monoclinic C₁₅H₂₀Cl₂NRh (P2₁/m, #11) | r2SCAN+rVV10 | enthalpy of formation -0.16 eV per atom